Relaxed structures from a DFT study of these cases:
- an O vacancy with added N near the interface of amorphous HfO2 on amorphous SiO2 (model 2)
- an O vacancy near the interface of amorphous HfO2 on amorphous SiO2 (model 2)

They can include metastable forms and reference structures, such as a clean host or a free molecule. Learned potentials proposed many of the starting structures, and made any amorphous part.

A periodic cell (Hf40NO149Si35, charge +1), relaxed in r2SCAN:
225
Lattice="11 0 0 0 11 0 0 0 24.807" pbc="T T T"
O 3.145 1.673 0.003
Hf 7.728 1.783 0.289
O 2.44 9.898 0.441
O 7.244 8.065 0.48
O 4.976 9.415 0.45
Hf 1.428 0.739 0.672
O 0.755 7.671 0.682
O 8.738 3.342 1.03
Hf 6.687 4.519 1.113
O 5.375 6.176 1.182
Hf 8.634 9.293 1.261
O 4.584 3.838 1.414
Hf 10.557 4.198 1.44
Hf 4.55 1.858 1.608
Hf 3.412 5.545 1.591
O 8.267 0.243 1.706
O 0.306 2.215 1.656
Hf 5.429 8.059 1.835
O 3.396 7.756 1.923
O 6.557 2.259 2.013
O 1.59 4.485 2.127
Hf 1.581 8.698 2.117
O 0.678 10.66 2.238
O 9.915 8.526 2.464
O 2.781 1.244 2.568
O 7.413 5.215 2.745
O 6.869 9.242 2.844
O 5.155 0.3 2.88
O 10.281 5.471 2.971
Hf 7.113 0.403 3.348
Hf 0.689 1.374 3.539
O 3.309 5.673 3.623
O 1.183 7.25 3.572
O 5.418 7.247 3.917
Hf 1.305 5.167 3.977
Hf 10.14 7.309 3.974
O 2.34 9.618 4.123
Hf 3.662 0.168 4.273
O 0.085 3.184 4.445
Hf 7.285 5.5 4.631
O 7.613 1.821 4.709
O 10.25 0.758 4.836
O 8.291 7.307 4.807
O 7.931 10.17 4.916
O 2.042 1.278 5.011
O 4.518 1.89 5.031
O 5.585 4.43 5.05
Hf 6.52 8.613 4.991
O 10.736 8.881 5.235
O 5.013 9.995 5.257
Hf 4.298 6.019 5.36
O 8.274 4.102 5.535
O 10.988 5.962 5.454
O 2.502 4.528 5.569
Hf 9.541 2.573 5.753
Hf 1.679 8.95 5.898
Hf 6.213 2.643 5.967
Hf 2.95 2.725 6.143
O 6.308 6.688 6.14
O 3.043 7.461 6.172
Hf 9.5 10.331 6.156
O 2.85 10.367 6.827
O 6.432 8.959 7.035
O 6.073 0.909 7.062
O 8.937 1.059 7.147
O 4.535 3.104 7.262
Hf 0.099 5.593 7.326
O 10.185 3.738 7.431
O 0.349 10.124 7.425
Hf 4.901 10.237 7.501
O 4.395 5.677 7.596
O 9.038 8.845 7.588
O 1.829 2.089 7.653
O 7.162 3.28 7.793
Hf 7.507 7.369 7.768
O 0.987 7.508 7.757
O 1.852 4.97 8.118
O 9.354 6.259 8.073
Hf 2.988 6.844 8.277
Hf 1.734 0.169 8.579
O 3.955 8.62 8.737
Hf 7.297 1.254 8.755
Hf 5.319 4.154 8.786
O 6.945 5.548 8.793
Hf 8.674 4.33 8.914
Hf 10.607 8.638 8.856
O 3.623 0.529 9.053
O 6.077 10.593 9.127
Hf 1.504 3.306 9.306
O 7.124 8.073 9.525
O 0.539 1.502 9.717
O 5.844 2.369 9.729
O 8.855 2.458 9.673
O 0.003 4.742 9.8
O 1.611 9.496 9.916
O 3.421 3.449 9.957
O 10.209 10.077 10.235
O 2.885 6.752 10.333
O 8.011 0.172 10.415
O 5.089 5.334 10.462
O 10.639 7.5 10.53
O 8.57 5.4 10.709
Hf 4.388 1.358 10.806
Hf 3.441 8.718 10.779
Hf 6.522 9.603 10.806
Hf 9.819 1.02 10.853
Hf 6.738 6.474 10.927
N 1.061 4.588 10.968
O 4.551 10.342 11.212
O 5.262 7.967 11.254
Hf 3.352 4.997 11.472
Hf 10.382 5.533 11.666
O 2.676 1.678 11.811
O 7.87 8.059 11.845
Hf 0.169 9.059 11.828
O 9.786 3.498 12.052
O 0.355 0.407 12.237
O 5.883 1.277 12.166
O 2.123 9.031 12.604
O 8.579 1.351 12.727
O 4.63 4.006 12.715
O 6.51 5.862 12.788
Si 1.614 1.205 12.93
O 0.202 7.141 12.901
O 7.138 10.133 12.883
Si 7.047 0.771 13.085
O 2.575 5.906 13.119
O 9.698 9.453 13.078
Si 8.805 2.948 13.182
O 7.303 3.468 13.208
Si 8.215 8.874 13.179
Si 6.011 4.475 13.421
O 1.103 2.475 13.8
O 0.198 4.943 13.769
Si 1.215 6.265 13.864
O 2.358 0.222 13.99
Si 2.306 9.63 14.15
O 7.872 8.137 14.546
O 6.867 1.044 14.646
O 9.612 3.025 14.591
Si 0.162 3.505 14.586
O 3.653 8.982 14.722
O 5.905 4.548 15.041
O 1.044 9.286 15.127
O 1.343 6.787 15.391
O 8.237 5.74 15.627
Si 8.443 7.349 15.84
O 5.88 9.88 15.773
Si 6.036 0.469 15.894
O 4.55 1.119 15.987
O 0.699 3.887 16.045
O 9.985 7.754 15.972
Si 4.577 8.958 16.041
Si 0.558 8.051 16.088
Si 7.03 4.77 16.179
O 5.095 7.47 16.331
O 7.594 3.374 16.76
O 2.58 2.444 17.036
O 6.848 0.889 17.222
O 7.587 7.771 17.152
Si 4.029 1.849 17.35
O 3.75 9.49 17.318
Si 1.324 3.361 17.436
O 6.343 5.491 17.453
Si 6.147 7.078 17.507
O 0.854 8.301 17.657
Si 6.774 2.418 17.776
O 5.205 2.878 17.789
O 0.116 2.598 18.219
O 1.886 4.511 18.442
O 3.903 0.799 18.569
Si 3.554 10.245 18.739
O 5.567 7.511 18.912
Si 0.773 9.096 19.089
O 7.405 2.406 19.237
O 2.03 10.084 19.175
O 10.491 10.081 19.221
O 9.567 4.347 19.54
Si 10.551 3.045 19.676
O 4.491 9.653 19.902
Si 2.034 4.415 20.068
O 8.118 10.944 20.141
Si 5.186 8.258 20.274
Si 8.112 1.534 20.387
O 9.697 1.904 20.411
O 0.777 8.119 20.377
Si 9.433 10.038 20.446
O 3.481 3.859 20.52
O 7.815 6.24 20.509
O 9.005 8.499 20.492
O 0.855 3.408 20.576
O 1.827 5.845 20.738
Si 9.036 5.211 20.81
O 6.515 8.539 21.127
O 4.256 7.289 21.157
O 10.27 6.096 21.299
Si 0.696 6.822 21.338
Si 7.873 7.687 21.257
O 5.93 4.145 21.604
O 7.332 1.926 21.745
Si 4.351 3.952 21.878
O 10.045 10.425 21.892
O 8.532 4.23 21.998
Si 7.175 3.43 22.351
O 4.217 2.473 22.595
O 3.894 5.268 22.729
Si 4.306 6.862 22.721
O 8.225 7.539 22.836
O 0.954 7.1 22.903
O 3.906 10.743 23.197
O 5.791 6.912 23.336
Si 9.997 10.853 23.443
O 3.506 8.074 23.489
Si 4.254 1.263 23.648
O 8.85 0.95 23.761
O 0.413 0.51 23.859
O 6.886 3.287 23.945
Si 7.249 7.012 24.01
Si 3.712 9.485 24.271
Si 0.988 6.485 24.414
O 9.646 9.625 24.455
O 5.554 1.215 24.664
O 10.907 5.285 24.678
O 7.713 5.644 24.66
O 2.444 5.859 24.744

A periodic cell (Hf40NO149Si35, charge +1), relaxed in r2SCAN:
225
Lattice="11 0 0 0 11 0 0 0 24.807" pbc="T T T"
O 3.108 1.676 0.01
Hf 7.696 1.765 0.31
O 4.946 9.391 0.428
O 2.409 9.894 0.448
O 7.246 8.055 0.488
Hf 1.394 0.735 0.679
O 0.726 7.658 0.718
O 8.691 3.339 1.043
Hf 6.637 4.524 1.069
O 5.315 6.18 1.139
Hf 8.627 9.283 1.282
O 4.541 3.848 1.42
Hf 10.51 4.199 1.461
Hf 4.503 1.869 1.615
O 0.261 2.21 1.648
Hf 3.36 5.55 1.597
O 8.219 0.221 1.724
Hf 5.39 8.052 1.821
O 3.359 7.764 1.947
O 6.508 2.245 2.019
O 1.537 4.492 2.14
Hf 1.534 8.695 2.154
O 0.651 10.66 2.247
O 9.891 8.536 2.514
O 2.724 1.276 2.591
O 7.364 5.268 2.674
O 5.077 0.295 2.871
O 6.798 9.23 2.859
O 10.228 5.485 2.985
Hf 7.032 0.369 3.347
Hf 0.641 1.389 3.54
O 3.239 5.692 3.631
O 1.13 7.257 3.606
O 5.389 7.205 3.923
Hf 1.243 5.171 3.996
Hf 10.083 7.3 4.024
O 2.273 9.628 4.186
Hf 3.593 0.192 4.276
O 10.993 3.192 4.393
Hf 7.16 5.542 4.556
O 7.521 1.769 4.708
O 10.163 0.758 4.771
O 8.208 7.311 4.791
O 7.841 10.146 4.94
O 5.477 4.429 5.005
Hf 6.425 8.613 5.025
O 1.96 1.28 5.065
O 4.442 1.877 5.072
O 10.672 8.872 5.296
O 4.94 10.021 5.256
O 8.07 4.064 5.409
Hf 4.219 5.997 5.371
O 10.937 5.953 5.488
O 2.456 4.506 5.569
Hf 9.405 2.59 5.653
Hf 6.16 2.691 5.955
Hf 1.614 8.946 5.961
Hf 9.434 10.37 6.124
Hf 2.881 2.719 6.209
O 6.24 6.678 6.155
O 2.977 7.44 6.223
O 2.788 10.316 6.955
O 6.028 0.901 7.066
O 8.886 1.087 7.116
O 6.237 8.928 7.082
O 9.929 3.802 7.236
O 4.511 3.11 7.271
Hf 10.974 5.555 7.382
O 8.825 8.967 7.548
O 0.283 10.106 7.487
Hf 4.851 10.323 7.527
O 4.345 5.651 7.6
O 1.817 2.173 7.79
O 7.116 3.271 7.766
Hf 7.39 7.375 7.794
O 0.919 7.514 7.766
O 1.772 4.95 8.097
O 9.327 6.51 8.073
Hf 2.901 6.783 8.263
Hf 1.674 0.169 8.691
Hf 7.288 1.232 8.737
Hf 10.404 8.566 8.723
Hf 5.301 4.154 8.796
O 6.963 5.552 8.836
Hf 8.68 4.276 8.97
O 3.845 8.395 8.964
O 3.599 0.555 9.062
O 5.995 10.622 9.194
Hf 1.509 3.441 9.444
O 10.666 4.581 9.507
O 7.059 8.106 9.566
O 5.872 2.379 9.728
O 8.792 2.415 9.69
O 0.536 1.583 9.778
O 3.526 3.423 9.992
O 1.734 9.601 10.11
O 10.29 10.051 10.14
O 8.062 0.09 10.35
O 2.52 6.357 10.406
O 10.652 7.475 10.441
O 5.094 5.413 10.455
Hf 9.859 0.977 10.817
Hf 4.395 1.395 10.766
O 8.61 5.421 10.794
N 1.687 5.175 10.899
Hf 6.506 9.654 10.875
Hf 6.799 6.486 10.958
Hf 3.473 8.701 10.96
O 4.453 10.344 11.256
Hf 10.605 5.566 11.383
O 5.284 7.982 11.376
Hf 3.63 4.89 11.718
Hf 0.27 9.043 11.731
O 2.667 1.79 11.798
O 10.104 3.419 11.908
O 7.888 8.068 11.855
O 6.03 1.108 11.994
O 0.408 0.384 12.219
O 8.703 1.373 12.681
O 0.408 7.09 12.736
O 2.15 8.987 12.679
O 4.848 3.692 12.788
O 6.356 5.84 12.795
Si 1.652 1.2 12.917
O 7.545 3.562 12.943
O 7.283 10.149 12.931
Si 7.164 0.789 13.031
Si 9.028 2.992 13.026
O 9.816 9.382 13.031
O 2.896 6.02 13.247
Si 8.32 8.857 13.178
Si 6.195 4.369 13.403
O 0.487 4.911 13.667
Si 1.407 6.29 13.785
O 2.466 0.222 13.924
O 1.158 2.401 13.884
Si 2.364 9.649 14.183
O 6.862 1.183 14.546
O 9.709 3.164 14.484
O 7.971 8.118 14.544
Si 0.288 3.555 14.568
O 3.728 9.006 14.708
O 6.195 4.366 15.016
O 1.136 9.365 15.212
O 1.388 6.843 15.315
O 8.395 5.758 15.667
O 5.959 9.954 15.675
Si 6.087 0.547 15.814
Si 8.544 7.375 15.862
O 4.595 1.167 15.965
O 10.065 7.832 16.003
Si 4.681 9.011 16.001
O 0.744 3.936 16.055
Si 0.647 8.077 16.096
Si 7.217 4.755 16.202
O 5.201 7.524 16.285
O 7.784 3.409 16.882
O 2.663 2.534 17.041
O 6.939 0.931 17.128
O 7.662 7.786 17.161
Si 4.098 1.896 17.338
O 3.865 9.543 17.285
Si 1.373 3.404 17.445
O 6.403 5.504 17.379
Si 6.214 7.089 17.475
O 0.953 8.262 17.676
Si 6.868 2.421 17.777
O 5.305 2.898 17.759
O 0.181 2.6 18.213
O 3.945 0.838 18.55
O 1.895 4.556 18.472
Si 3.636 10.272 18.712
O 5.596 7.482 18.88
Si 0.86 9.073 19.1
O 2.122 10.057 19.166
O 10.576 10.058 19.245
O 7.421 2.335 19.261
O 9.587 4.309 19.539
Si 10.591 3.022 19.671
O 4.597 9.681 19.857
Si 2.055 4.42 20.096
O 8.178 10.898 20.136
Si 5.239 8.26 20.235
Si 8.162 1.484 20.398
O 9.747 1.867 20.396
O 0.843 8.103 20.395
O 3.509 3.863 20.523
O 7.844 6.21 20.51
O 9.072 8.455 20.481
Si 9.494 9.997 20.451
O 0.883 3.397 20.584
Si 9.062 5.177 20.808
O 1.86 5.828 20.817
O 4.275 7.33 21.129
O 6.573 8.524 21.08
Si 7.92 7.664 21.243
O 10.297 6.071 21.279
Si 0.711 6.816 21.364
O 5.957 4.106 21.596
O 7.385 1.887 21.754
Si 4.376 3.957 21.884
O 10.051 10.387 21.918
O 8.559 4.2 22
Si 7.202 3.394 22.347
O 4.204 2.488 22.616
O 3.945 5.292 22.722
Si 4.31 6.898 22.693
O 8.247 7.541 22.83
O 0.902 7.115 22.933
O 3.866 10.751 23.2
O 5.788 7.007 23.311
O 3.463 8.078 23.463
Si 9.984 10.829 23.466
Si 4.221 1.267 23.657
O 8.818 0.903 23.794
O 0.39 0.517 23.862
O 6.881 3.253 23.934
Si 7.241 7.035 23.991
Si 3.67 9.482 24.264
Si 0.945 6.482 24.435
O 9.663 9.601 24.49
O 7.649 5.631 24.6
O 5.515 1.212 24.679
O 10.856 5.29 24.699
O 2.402 5.846 24.741

A periodic cell (Hf40NO149Si35, charge +2, net moment 1 μB), relaxed in r2SCAN:
225
Lattice="11 0 0 0 11 0 0 0 24.807" pbc="T T T"
Hf 7.712 1.781 0.265
O 2.418 9.884 0.422
O 7.232 8.091 0.468
O 4.953 9.427 0.459
Hf 1.429 0.736 0.657
O 0.747 7.636 0.685
O 8.725 3.336 1.025
Hf 6.695 4.527 1.102
O 5.377 6.177 1.19
Hf 8.652 9.305 1.206
O 4.593 3.831 1.418
Hf 10.548 4.188 1.406
Hf 4.547 1.853 1.596
O 0.294 2.206 1.649
Hf 3.415 5.536 1.589
O 8.258 0.23 1.686
Hf 5.417 8.066 1.827
O 3.382 7.745 1.931
O 6.557 2.222 2.016
O 1.582 4.474 2.119
Hf 1.566 8.686 2.099
O 0.67 10.654 2.228
O 9.899 8.535 2.442
O 2.769 1.243 2.559
O 7.402 5.181 2.765
O 5.139 0.289 2.876
O 10.274 5.477 2.928
O 6.833 9.242 2.864
Hf 7.101 0.401 3.32
Hf 0.664 1.361 3.519
O 3.284 5.651 3.634
O 1.156 7.259 3.594
O 5.39 7.234 3.922
Hf 10.094 7.305 3.936
Hf 1.272 5.168 3.951
O 2.32 9.613 4.119
Hf 3.639 0.161 4.248
O 0.045 3.169 4.442
Hf 7.245 5.497 4.638
O 7.6 1.824 4.707
O 10.217 0.743 4.819
O 8.256 7.3 4.817
O 7.888 10.174 4.928
O 2.018 1.259 5.005
O 4.494 1.888 5.012
Hf 6.478 8.619 4.986
O 5.544 4.422 5.074
O 10.695 8.869 5.227
O 4.957 9.985 5.277
O 10.914 5.946 5.406
Hf 4.262 6.022 5.361
O 8.241 4.109 5.565
O 2.417 4.534 5.601
Hf 9.497 2.554 5.724
Hf 1.643 8.924 5.87
Hf 6.179 2.627 5.956
Hf 2.924 2.721 6.106
O 6.256 6.689 6.148
Hf 9.47 10.322 6.137
O 3.006 7.445 6.188
O 2.793 10.314 6.87
O 6.04 0.891 7.062
O 8.914 1.054 7.144
O 6.385 8.954 7.05
O 4.494 3.087 7.26
Hf 0.053 5.579 7.257
O 0.298 10.076 7.448
O 10.147 3.737 7.457
Hf 4.856 10.225 7.509
O 1.826 2.074 7.643
O 4.331 5.654 7.625
O 8.983 8.824 7.561
O 0.943 7.476 7.75
O 7.124 3.257 7.793
Hf 7.46 7.364 7.751
O 9.365 6.263 8.098
O 1.746 4.965 8.187
Hf 2.942 6.836 8.3
Hf 1.696 0.091 8.604
Hf 7.273 1.234 8.743
Hf 5.29 4.142 8.778
O 6.912 5.543 8.758
O 3.936 8.578 8.777
Hf 10.531 8.569 8.82
Hf 8.619 4.3 8.867
O 3.582 0.514 9.05
O 6.021 10.603 9.155
Hf 1.559 3.239 9.253
O 7.114 8.067 9.525
O 0.53 1.493 9.705
O 5.818 2.348 9.716
O 8.832 2.456 9.691
O 3.43 3.474 9.957
O 0.05 4.517 10.035
O 1.629 9.46 9.961
O 10.225 10.041 10.193
O 8.015 0.126 10.374
O 2.878 6.672 10.365
O 5.129 5.287 10.505
O 10.634 7.448 10.535
O 8.565 5.408 10.649
Hf 9.81 0.97 10.82
Hf 4.399 1.296 10.784
Hf 3.446 8.652 10.828
Hf 6.516 9.588 10.809
Hf 6.749 6.463 10.925
N 1.014 4.676 11.025
O 4.531 10.298 11.23
O 5.277 7.933 11.289
Hf 3.435 4.934 11.544
Hf 10.268 5.628 11.736
O 2.682 1.721 11.766
O 7.911 8.036 11.84
Hf 0.206 9.057 11.803
O 5.907 1.245 12.133
O 9.764 3.61 12.111
O 0.375 0.414 12.196
O 2.138 9.017 12.623
O 8.606 1.361 12.685
O 4.683 4.026 12.801
O 6.617 5.831 12.791
Si 1.627 1.225 12.894
O 0.194 7.173 12.924
O 7.167 10.127 12.856
O 9.723 9.487 13.027
Si 7.073 0.768 13.068
O 2.554 5.889 13.108
Si 8.829 2.942 13.215
Si 8.252 8.878 13.163
O 7.313 3.417 13.278
Si 6.083 4.487 13.484
O 1.12 2.522 13.727
O 0.169 4.981 13.808
O 2.379 0.244 13.944
Si 1.214 6.281 13.88
Si 2.333 9.654 14.159
O 7.928 8.148 14.534
O 6.902 1.028 14.627
O 9.656 2.975 14.608
Si 0.188 3.514 14.584
O 3.684 9.018 14.73
O 5.963 4.612 15.089
O 1.077 9.331 15.144
O 1.378 6.828 15.389
O 8.3 5.772 15.656
O 5.913 9.889 15.784
Si 6.071 0.479 15.892
Si 8.488 7.386 15.853
O 4.584 1.131 15.977
O 0.756 3.88 16.028
O 10.026 7.802 15.978
Si 0.598 8.09 16.104
Si 4.604 8.976 16.058
Si 7.094 4.812 16.229
O 5.125 7.487 16.341
O 7.645 3.404 16.784
O 2.602 2.429 17.044
O 7.619 7.822 17.146
O 6.891 0.918 17.207
Si 4.064 1.859 17.346
O 3.776 9.505 17.333
Si 1.353 3.359 17.436
O 6.41 5.536 17.498
Si 6.187 7.121 17.521
O 0.899 8.322 17.67
Si 6.802 2.441 17.777
O 5.234 2.904 17.763
O 0.124 2.621 18.207
O 1.913 4.52 18.427
O 3.964 0.813 18.57
Si 3.577 10.269 18.752
O 5.611 7.575 18.917
Si 0.8 9.129 19.096
O 7.401 2.422 19.25
O 2.044 10.134 19.171
O 10.502 10.094 19.208
O 9.565 4.365 19.535
Si 10.557 3.068 19.666
O 4.487 9.672 19.934
Si 2.046 4.433 20.055
O 8.127 10.962 20.136
Si 5.205 8.286 20.29
Si 8.124 1.55 20.389
O 9.709 1.923 20.402
O 0.803 8.156 20.389
Si 9.443 10.055 20.431
O 3.488 3.865 20.509
O 7.82 6.263 20.513
O 9.013 8.517 20.492
O 0.861 3.436 20.563
O 1.843 5.869 20.714
Si 9.044 5.235 20.805
O 4.284 7.287 21.151
O 6.525 8.566 21.159
O 10.284 6.121 21.28
Si 0.714 6.841 21.326
Si 7.883 7.709 21.263
O 5.934 4.151 21.596
O 7.357 1.943 21.756
Si 4.356 3.953 21.867
O 10.064 10.447 21.873
O 8.538 4.261 22.002
Si 7.184 3.451 22.345
O 4.218 2.474 22.584
O 3.895 5.266 22.723
Si 4.32 6.854 22.711
O 8.24 7.548 22.842
O 0.973 7.098 22.897
O 3.901 10.742 23.191
O 5.804 6.888 23.339
Si 10.017 10.866 23.421
O 3.522 8.065 23.485
Si 4.252 1.262 23.631
O 0.42 0.546 23.84
O 8.847 0.931 23.765
O 6.888 3.311 23.943
Si 7.258 7.02 24.008
Si 3.703 9.481 24.258
Si 0.997 6.467 24.396
O 9.699 9.622 24.43
O 5.555 1.221 24.649
O 10.92 5.259 24.643
O 7.739 5.672 24.693
O 2.453 5.848 24.746
O 3.147 1.666 24.803

A periodic cell (Hf40NO149Si35, charge +2, net moment 1 μB), relaxed in r2SCAN:
225
Lattice="11 0 0 0 11 0 0 0 24.807" pbc="T T T"
O 3.137 1.676 0.006
Hf 7.714 1.78 0.276
O 4.953 9.412 0.438
O 2.417 9.898 0.435
O 7.247 8.081 0.484
Hf 1.414 0.748 0.654
O 0.739 7.657 0.717
O 8.713 3.345 1.037
Hf 6.671 4.533 1.084
O 5.35 6.188 1.172
Hf 8.658 9.301 1.234
O 4.572 3.847 1.43
Hf 10.53 4.211 1.451
Hf 4.529 1.868 1.606
O 0.292 2.23 1.636
Hf 3.393 5.554 1.6
O 8.245 0.228 1.689
Hf 5.41 8.073 1.823
O 3.377 7.771 1.949
O 6.541 2.229 2.015
O 1.562 4.508 2.144
Hf 1.558 8.713 2.126
O 0.663 10.68 2.23
O 9.904 8.561 2.492
O 2.75 1.278 2.585
O 7.393 5.245 2.715
O 5.106 0.306 2.89
O 6.808 9.255 2.872
O 10.261 5.518 2.972
Hf 7.072 0.404 3.313
Hf 0.672 1.401 3.514
O 3.268 5.695 3.643
O 1.158 7.296 3.629
O 5.415 7.225 3.932
Hf 1.262 5.202 3.985
Hf 10.099 7.329 3.994
O 2.299 9.664 4.144
Hf 3.622 0.213 4.283
O 0.013 3.214 4.385
Hf 7.197 5.569 4.585
O 7.565 1.811 4.69
O 10.204 0.782 4.784
O 8.243 7.342 4.815
O 7.869 10.188 4.931
O 1.993 1.325 5.044
O 4.477 1.927 5.038
O 5.513 4.468 5.049
Hf 6.457 8.652 5.013
O 10.695 8.898 5.278
O 4.939 10.02 5.297
Hf 4.248 6.052 5.37
O 8.125 4.104 5.453
O 10.942 5.984 5.477
Hf 9.451 2.615 5.649
O 2.439 4.557 5.605
Hf 6.189 2.699 5.929
Hf 1.649 8.964 5.896
Hf 9.459 10.386 6.112
Hf 2.917 2.762 6.164
O 6.263 6.735 6.17
O 3.022 7.494 6.211
O 2.792 10.387 6.883
O 6.042 0.929 7.068
O 8.901 1.108 7.116
O 6.345 9.001 7.082
O 4.522 3.135 7.259
O 10.029 3.809 7.282
Hf 0.037 5.604 7.353
O 0.296 10.143 7.46
Hf 4.856 10.287 7.537
O 4.381 5.707 7.632
O 8.919 8.968 7.577
O 1.808 2.192 7.742
O 7.149 3.285 7.76
Hf 7.452 7.422 7.78
O 0.968 7.538 7.766
O 9.386 6.492 8.095
O 1.81 5.022 8.169
Hf 2.964 6.853 8.31
Hf 1.682 0.193 8.598
Hf 7.303 1.263 8.684
Hf 10.506 8.594 8.74
Hf 5.357 4.179 8.754
O 7.025 5.571 8.798
O 3.892 8.636 8.819
Hf 8.721 4.309 8.923
O 3.593 0.546 9.037
O 6.048 10.689 9.232
Hf 1.51 3.408 9.361
O 10.745 4.641 9.596
O 7.053 8.113 9.555
O 5.846 2.393 9.691
O 8.782 2.443 9.67
O 0.561 1.587 9.762
O 3.451 3.513 9.96
O 1.532 9.544 9.984
O 10.21 10.135 10.182
O 8.235 0.015 10.355
O 2.873 6.672 10.384
O 5.183 5.337 10.454
O 10.619 7.495 10.48
Hf 4.434 1.309 10.726
O 8.578 5.334 10.819
Hf 3.432 8.644 10.846
Hf 9.906 1.163 10.892
Hf 6.797 6.486 10.936
Hf 6.465 9.628 10.902
O 4.459 10.315 11.247
O 5.264 7.971 11.332
N 1.405 4.643 11.411
Hf 10.468 5.62 11.416
Hf 3.596 4.896 11.604
O 6.162 1 11.843
O 2.764 1.699 11.804
O 7.908 8.044 11.84
Hf 0.224 9.066 11.806
O 10.011 3.169 11.925
O 0.442 0.395 12.225
O 2.136 9.011 12.625
O 4.835 3.813 12.74
O 8.661 1.248 12.788
O 6.468 5.86 12.794
O 0.314 7.11 12.78
Si 1.701 1.204 12.925
O 7.518 3.504 13.018
O 7.201 10.056 12.974
Si 7.122 0.693 13.055
Si 8.967 2.861 13.12
O 9.763 9.398 13.07
O 2.667 5.85 13.174
Si 8.285 8.804 13.199
Si 6.2 4.408 13.407
O 0.217 4.932 13.741
O 1.205 2.476 13.805
Si 1.244 6.237 13.825
O 2.445 0.21 13.969
Si 2.347 9.625 14.167
O 6.681 1.151 14.507
O 9.703 3.007 14.547
O 7.947 8.038 14.543
Si 0.249 3.509 14.58
O 3.683 8.943 14.713
O 6.136 4.413 15.016
O 1.09 9.314 15.153
O 1.358 6.803 15.334
O 8.381 5.708 15.692
O 5.905 9.904 15.676
Si 5.997 0.497 15.822
Si 8.521 7.324 15.879
O 4.509 1.104 15.995
O 0.754 3.907 16.041
O 10.038 7.799 16.002
Si 4.631 8.959 16.019
Si 0.616 8.059 16.096
Si 7.175 4.731 16.215
O 5.16 7.477 16.307
O 7.731 3.36 16.843
O 6.893 0.894 17.099
O 2.613 2.482 17.081
O 7.631 7.755 17.162
O 3.825 9.51 17.298
Si 4.052 1.857 17.368
O 6.384 5.472 17.41
Si 1.344 3.388 17.456
Si 6.187 7.058 17.495
O 5.266 2.866 17.744
O 0.936 8.271 17.662
Si 6.827 2.381 17.76
O 0.128 2.613 18.208
O 1.877 4.548 18.464
O 3.942 0.807 18.586
Si 3.607 10.245 18.73
O 5.587 7.469 18.898
Si 0.828 9.075 19.093
O 7.391 2.309 19.239
O 2.085 10.063 19.167
O 10.538 10.053 19.218
O 9.561 4.326 19.544
Si 10.558 3.034 19.674
O 4.552 9.644 19.879
Si 2.036 4.417 20.09
O 8.153 10.9 20.153
Si 5.221 8.239 20.255
Si 8.132 1.488 20.398
O 9.713 1.88 20.399
O 0.817 8.103 20.384
Si 9.477 10.005 20.441
O 3.49 3.858 20.52
O 7.829 6.222 20.52
O 9.053 8.465 20.491
O 0.86 3.399 20.576
Si 9.049 5.193 20.817
O 1.845 5.83 20.8
O 4.273 7.293 21.146
O 6.55 8.525 21.102
O 10.286 6.078 21.298
Si 7.904 7.675 21.253
Si 0.704 6.818 21.359
O 5.942 4.126 21.589
O 7.356 1.905 21.752
Si 4.363 3.953 21.876
O 10.076 10.405 21.89
O 8.546 4.214 22.008
Si 7.185 3.414 22.341
O 4.216 2.479 22.601
O 3.923 5.272 22.734
Si 4.311 6.872 22.71
O 8.241 7.551 22.839
O 0.927 7.117 22.927
O 3.885 10.749 23.194
O 5.791 6.955 23.334
Si 10.011 10.849 23.433
O 3.487 8.073 23.476
Si 4.244 1.265 23.645
O 0.412 0.543 23.839
O 8.838 0.916 23.768
O 6.882 3.284 23.938
Si 7.248 7.036 24.003
Si 3.687 9.484 24.257
Si 0.972 6.486 24.427
O 9.702 9.615 24.456
O 7.695 5.657 24.646
O 5.541 1.217 24.666
O 10.889 5.286 24.689
O 2.431 5.86 24.752
